formula & symmetry & system & method & remark & result \\
\hline
initially clean InP(110) after adsorption of 2.7 I atoms per nm² & - & 1.47 nm² cell & r2SCAN+rVV10 & a rebuilt layer, which a real surface needn't reach; from a provisional projection & average ICOHP per intact In–P backbond prior to modification, for raised surface In coordinated to 2 added I -5.07 eV; ICOHP_avg of retained In–P back bonds following the modification step (lifted surface In coordinated by 2 introduced I) -4.09 eV \\
(100) surface of Si$_{0.5}$Ge$_{0.5}$ in the 2×1 reconstruction with one Cl at each end of every dimer & - & etch step (*Si)2(*SiCl)GeCl + HCl(g) → (*Si)(*SiCl)GeCl2 + *SiH (HCl breaking the Ge-Si back bond), at the Ge that starts bonded to Cl at 2.16, Si at 2.40, Si at 2.41 and Si at 2.46 Å, whose 2.41 Å bond breaks, 1.22 nm² cell & r2SCAN+rVV10 & one random arrangement of the alloy & Ge-Cl distance at the transition state (a bond that the reaction forms) 2.52 Å; Si-H distance at the transition state (a bond that the reaction forms) 1.88 Å; scissile Cl–H bond length in the transition structure 1.46 angstrom; scissile Ge–Si bond length in the transition structure 2.86 angstrom; TS imaginary frequency (lower bound) 577 cm^-1 \\
one Pb atom on free-standing monolayer 1T-PtSe2 with one Pt vacancy & - & at the transition state for passing through & r2SCAN+rVV10 & - & vertical displacement from the sheet midplane, upward positive -1.53 angstrom; Bader charge of Pb 0.83 e; m$_{Hirshfeld}$(Pb) 0.00 μ_B; total magnetic moment 0.0 μ_B; shortest Pb-Pt distance 2.78 angstrom; sheet distortion energy (E$_{dist}$) 1.77 eV \\
zirconium(IV) carbide (ZrC) & Fm-3m & vacancy-mediated silicon diffusion, on C's site, paired with a vacancy of C & optB86b-vdW on r2SCAN geometries & not checked against measurements & impurity–vacancy binding energy (positive if attractive) 0.12 eV \\
reaction CO* → C* + O* on Ni-terminated δ-Ni2Si(100) (axes b < a < c) precovered with 5.7 CO per nm² & - & 1.05 nm² cell & harmonic transition-state theory on RPBE//rev-vdW-DF2 & - & log10 of the forward rate constant in s⁻¹ at 200 °C -15.0; log10 of the forward rate constant in s⁻¹ at 300 °C -10.4; log10 of the forward rate constant in s⁻¹ at 400 °C -7.1; log₁₀(k_−1/s⁻¹), reverse step, per site with θ = 1 for each reacting adsorbate, T = 300 °C 7.2; base-10 logarithm of the reaction probability per incident gas molecule at 300 °C, if not blocked by the layer -17.3 \\
RuF5/Al-terminated RuAl(100) with an H precoverage of 14.9 nm⁻² & - & in-plane cell area 1.07 nm² & r2SCAN+rVV10//rev-vdW-DF2 & the same calculation in rev-vdW-DF2 missed its lab check on clean surfaces; the layer rearranges into a higher form than its reference, and a lower one may exist & adsorption energy (negative values indicate binding) -10.17 eV \\
amorphous In-Ga mixed oxide with a molar In-to-Ga ratio of 1:5 & - & O atom (neighbours Ga at 1.89 Å (which has 4 O), Ga at 1.95 Å (5 O), Ga at 2.13 Å (5 O), In at 2.64 Å (6 O); 1.8 Å from the defect) at an O vacancy (charge +2; the missing O was bonded to 3 Ga; nearest metals Ga at 1.9 Å, Ga at 1.9 Å, Ga at 2.0 Å, Ga at 3.5 Å and Ga at 3.6 Å), 1 eV broadening, energy scale calibrated to ZnO's measured peak & r2SCAN with a full core hole & not checked against measurements; a learned potential made the glass & O K-edge absorption cross section at the 1st of 3 peaks 1.60 Mb; σ$_{abs}$ at O K-edge peak 2 of 3 0.78 Mb; σ$_{peak}$ (O K-edge XAS, peak 3 of 3) 0.36 Mb \\
the reaction HCOOH* → HCO* + OH* on Ir(111) precovered with 3.9 CO per nm² & - & 1.03 nm² cell & r2SCAN+rVV10//rev-vdW-DF2 & the same calculation in rev-vdW-DF2 missed its lab check on clean surfaces' barriers & forward activation barrier from the adsorbed reactant 0.38 eV; E$_a$ of the reverse step, with the products adsorbed apart as the reference 0.21 eV; ΔE$_{TS}$ relative to the clean surface (gas-phase reference for both) 0.09 eV \\
elementary step TiBr$_4$(ads) + SiI$_3$(ads) → TiBr$_3$(ads) + SiBrI$_3$(ads) on Si-terminated C49 TiSi$_2$(021) (a < c < b axis setting) & - & - & harmonic transition-state theory on rev-vdW-DF2 & this method missed its lab check on barriers; the surface itself rearranges; close to its periodic image, so may depend on the cell's size; only an estimate, as no saddle converged; further bonds break past the saddle & log₁₀(k_−1/s⁻¹), reverse step, per site with θ = 1 for each reacting adsorbate, T = 300 °C 9.2 \\
Ti$_2$AlC & P6$_3$/mmc & nitrogen interstitial migration, in the fastest direction, within the (001) plane, under 1 bar each of NH3 and H2, as if the solution stayed dilute and no compound formed & r2SCAN + harmonic transition-state theory & not checked against measurements; reaching this path from the most stable site may cost more; beyond the dilute limit, so only a formal value & log10 P (permeability in atoms/m/s, T = 100 °C) 15.4; log10 P (permeability in atoms/m/s, T = 400 °C) 19.2; log10 P (permeability in atoms/m/s, T = 800 °C) 21.2 \\
reaction Rh(Me-amd)(CO)2* → Rh(CH3NC(CH3)NCH2)(CO)2* + H* on Rh(111) precovered with 10.2 H per nm² & - & 1.57 nm² cell, Me-amd: N,N'-dimethylacetamidinate & harmonic transition-state theory on r2SCAN+rVV10//rev-vdW-DF2 & the same calculation in rev-vdW-DF2 missed its lab check on clean surfaces' barriers; a ligand is bound by another atom than usual; the slab's lower magnetic state isn't used; may be too fast, as any rise to the separated fragments isn't counted & log10 of the forward rate constant in s⁻¹ at 200 °C 6.5; log10 of the forward rate constant in s⁻¹ at 300 °C 7.9; log10 of the forward rate constant in s⁻¹ at 400 °C 8.9 \\
amorphous In-Ga-Zn-O (In:Ga:Zn = 3:2:1) & - & O atom (bonded to 4 In; 3.46 Å from the defect) at interstitial H (charge +1; as a hydroxyl; nearest metals In at 2.6 Å, In at 2.7 Å, In at 2.7 Å, Ga at 2.8 Å and In at 3.0 Å) & DFT (r2SCAN) & such values missed their lab check; a learned potential made the glass & oxygen-17 quadrupolar coupling C_Q 2.88 MHz; EFG tensor asymmetry 0.15 \\
amorphous Ga-Zn oxide (Ga:Zn = 1:1) & - & Zn atom (bonded to 4 O; 3.44 Å from the defect) at interstitial H (charge -1; as H on metal; nearest metals Zn at 1.7 Å, Zn at 1.7 Å, Ga at 2.6 Å, Ga at 3.0 Å and Zn at 3.4 Å) & DFT (r2SCAN) & not checked against measurements; a learned potential made the glass; the structure isn't a minimum in HSE06; usually not the lowest form at this charge; without the cell's charged background, about 0.2 eV higher per unit of positive charge; with the core hole its sign may differ & initial-state Zn 1s core-level binding energy shift relative to the Zn average in the defect-free film -0.08 eV; initial-state Zn 1s core-level binding energy shift relative to the same atom in the defect-free structure 0.03 eV \\
the reaction AlH(CH3)2* → Al(CH3)2* + H* on Al-terminated Al3Ta(110) precovered with 3.6 N(CH3)2 per nm² & - & 1.4 nm² cell & r2SCAN+rVV10//rev-vdW-DF2 & the same calculation in rev-vdW-DF2 missed its lab check on clean surfaces' barriers; the layer rearranges into a higher form than its reference, and a lower one may exist & E$_a$ of the reverse step, with the products adsorbed apart as the reference 0.75 eV \\
the reaction tmm* → CH2C(CH)CH2* + H* on Al-terminated Ni2Al3(10-11) & - & tmm: trimethylenemethane & harmonic transition-state theory on rev-vdW-DF2 & this method missed its lab check on barriers & log10 of the forward rate constant in s⁻¹ at 200 °C -5.5; log10 of the forward rate constant in s⁻¹ at 300 °C -2.3; log10 of the forward rate constant in s⁻¹ at 400 °C 0.1; log₁₀(k_−1/s⁻¹), reverse step, per site with θ = 1 for each reacting adsorbate, T = 300 °C -0.8 \\
product complex of the gas-phase protolysis Ir(EtCp)(CO)2 + CH3OH → Ir(CH3O)(CO)2 + EtCpH & - & singlet; EtCpH: 1-ethylcyclopentadiene & PW6B95-D3(BJ)//ωB97X-D3(BJ) & not checked against measurements & relative enthalpy at 298 K (vs. separated reactants) 58.8 kJ/mol \\